Simulation summary

[ωB97M-V//ωB97X-D3(BJ)] the gas-phase dissociative electron attachment e⁻ + MoO2(NEtMe) → MoO(NEtMe)⁻ + O (remark: not checked against measurements): thermochemical threshold energy at 0 K = 5.64 eV
[B2GP-PLYP-D3(BJ)//ωB97X-D3(BJ)] gas-phase electron-impact dissociative ionization Mo(CO)(N2) + e⁻ → N2⁺ + Mo(CO) + 2e⁻ (remark: not checked against measurements; a ground state's spin is unsure): thermochemical threshold energy at 0 K = 16.40 eV